First-principles data

r²SCAN+rVV10 run on β-Si3N4(0001) with 6.0 NH2 and 6.0 NH per nm², band of the bend of CH bonded to two C and Ru (mixed with the C-C stretch of CH bonded to two C and Ru; the 3rd highest in wavenumber of 4 such; 3 modes per cell) at the reacting site after the step N-H* + Ru(EtCp)(dmpd) → N-Ru(EtCp)* + Hdmpd (dmpd = 2,4-dimethylpentadienyl), 1.5 nm² cell (remark: such values missed their lab check in r2SCAN+rVV10; the product may have lower forms) finished: harmonic freq. (intensity-weighted avg.) = 1024 1/cm
PBEsol on HSE06 geometries run on SiO2 layer on the (110) surface of silicon, interstitial H (charge +1; 1.3 Å into the Si from the interface; nearest its centre are H at 0.0 Å, Si at 1.6 Å and Si at 1.6 Å) in a stack (remark: atoms' shifts narrowly missed their lab check; one small model of the interface) finished: initial-state Si 2p binding energy shift due to the defect, for a single atom 3.3 Å from the defect centre = 0.55 eV, mean initial-state Si 2p core-electron binding energy shift (ΔCEBE) induced by the defect on 2 atoms lying 3.4 Å from its centre = 0.41 eV, initial-state O 1s binding energy shift due to the defect, for a single atom 3.5 Å from the defect centre = 0.47 eV, initial-state Si 2p binding energy shift due to the defect, for a single atom 3.6 Å from the defect centre = 0.55 eV, initial-state O 1s binding energy shift due to the defect, for a single atom 3.7 Å from the defect centre = 0.55 eV, initial-state Si 2p binding energy shift due to the defect, for a single atom 3.7 Å from the defect centre = 0.37 eV